First-principles data

At the r²SCAN+rVV10 level, orthorhombic Ti4C2TeSe3 [Amm2, #38] (remark: doubtful: it includes the strain energy of another functional's geometry) shows a ΔE_mix vs. I4/mmm Ti2CTe2 and I4/mmm Ti2CSe2 of -3.187 meV atom⁻¹.